ωB97X-D3(BJ) predicts that the entrance-channel complex of the gas-phase ZrCl4 + GeH3 → ZrCl3 + GeH3Cl abstraction (doublet state) has an entropy difference ΔS vs. free reactants (298 K, 1 bar) of -135.5 J/(mol K), a r(Zr–Ge) for the extra bond linking the two reactants of 3.06 Å, a Mayer bond order (MBO) of the additional Zr–Ge bond linking the reactants of 0.34, a net Hirshfeld charge on the first reactant moiety of -0.11 e and a spin density summed over the first reactant's atoms of 0.34.